DFT results

tetragonal TiAl3 (I4/mmm), random distribution of titanium vacancies, tetragonal D022, Ti-site defect fraction 12%, equivalent to 3.1 in every 100 lattice sites; PBEsol; d_min(Ti–Ti) 3.77 Å; closest Ti···Al contact 2.68 Å; d_min(Al–Al) 2.64 Å
orthorhombic TiSi2 (Cmcm), random substitution of silicon by titanium, 5% of Si sites, equivalent to 3.0 per 100 total lattice sites; PBEsol; d_min(Ti–Ti) 2.61 Å; closest Ti···Si contact 2.46 Å; d_min(Si–Si) 2.34 Å